{"compound": "Cu3In2AlO6", "system": "(100) slab, ~14 Å thick, indexed on the ordered crystal's axes", "method": "optB86b-vdW", "calculated minimum direct energy gap [eV]": 0.203}
{"compound": "W2Ge3", "space_group": "I4/mmm, No. 139", "system": "neutral Ge-on-W antisite (Ge_W), 25 atoms/cell", "method": "PBEsol", "DOS within ~0.4 eV of E_F [states/eV per atom]": 0.526}
{"compound": "(11-20) CuPt-ordered Ga0.5In0.5As surface", "space_group": "R3m, No. 160", "system": "4.2 Å thick film", "method": "r2SCAN", "electron affinity χ [eV]": 3.52}
{"compound": "Bi2Sb4Se3Te6", "space_group": "C2/m, No. 12", "method": "PET-OMat-S+D3(BJ) (machine-learned potential)", "Voigt–Reuss–Hill shear modulus [GPa]": 15.82, "VRH Young's modulus [GPa]": 40.03, "polycrystalline Poisson's ratio ν (Hill average)": 0.265}
{"compound": "ordered Mo0.5W0.5S1.5Se0.5", "space_group": "P3m1, No. 156", "method": "GFN1-xTB (tight binding)", "calculated maximum bandgap in the neighbourhood of the Fermi energy [eV]": 0.640, "calculated HOMO-LUMO energy gap ΔE_HL [eV]": 0.640}
{"compound": "LaYO3 (lanthanum yttrium oxide)", "space_group": "P-3m1, No. 164", "system": "(11-20) slab, 5.6 Å thick film", "method": "r2SCAN", "remark": "doubtful: the cell's symmetry or starting geometry may have kept it from a lower structure", "E_surf [J/m2]": 1.32}
{"compound": "MoRu", "space_group": "Pm-3m, No. 221", "method": "LDA", "DOS within ~0.4 eV of E_F [states/eV per atom]": 1.860, "highest spin magnetic moment among all atomic sites [Bohr magnetons]": 0.000}
{"compound": "(0 1 0) ordered Sc0.5In0.5N surface", "space_group": "Pmmn, No. 59", "system": "4.6 Å thick film", "method": "PBE", "IP [eV]": 4.00}